DFT results

compound & space group & system & method & theoretical minimum direct energy gap [eV] \\
\hline
MgO4Se & Cmcm & non-spin-polarized & r²SCAN & 4.17 \\